Calculated properties

At the HSE06 level, a C dangling bond (backed by three C, a C on a Si site of the top layer) with Sb in place of the C near the interface of SiO2 on the polar faces of 4H-SiC (model 4) (1.1 Å into the 4H-SiC from interface 1, the Si face, (0001), of 4H-SiC against SiO2) (remark: one site in one model; this method missed its lab check) shows an isotropic Sb-121 hyperfine coupling of the atom with the most spin (charge state +1) of 2821.2 MHz.